DFT results

| formula | space group | system | theory | result |
|---|---|---|---|---|
| wurtzite zinc oxide | #186 | Ag-Mg pair ($\mathrm{Ag_{Zn}}$–$\mathrm{Mg_{Zn}}$), net charge +1, spin quantum number 1, approx. C1 local symmetry | HSE06 hybrid DFT | total spin population on the Ag atoms 0.60 electrons; total spin population on the Mg atoms 0.00 electrons; total spin population on the O atoms 1.36 electrons; total spin population on the Zn atoms 0.04 electrons |
| 2H-aluminum nitride | - | substitutional Ag on the Al site ($\mathrm{Ag_{Al}}$), net charge 0, spin quantum number 1, approx. C1 local symmetry | PBEsol on HSE06 geometries | total spin population on the Ag atoms 0.47 electrons; total spin population on the Al atoms 0.07 electrons; total spin population on the N atoms 1.46 electrons |